At the MS2 level, Ta4BC [P4/mcc] (remark: doubtful: it includes the strain energy of another functional's geometry) shows a ΔE relative to the I422 configuration of -11.74 meV atom⁻¹.
At the PBE+U level, orthorhombic ZnCdCu2F8 [Cmme] (remark: doubtful: it includes the strain energy of another functional's geometry) shows a ΔE relative to the I422 configuration of -2.351 meV atom⁻¹.